Compound & Space group & System & Method & Result \\
\hline
ordered PtS$_{0.75}$Se$_{1.25}$ & P3m1, no. 156 & S-site Cl (ClS) (site 1 of 3), on 1 of 9 sublattice sites & rev-vdW-DF2 & substitution energy 0.5 eV \\
CdZn3S2Se2 & P3m1 & neutral Zn vacancy (next to 4 Se), 32-atom cell, from the pure elements & PBE & defect formation energy 3.2 eV \\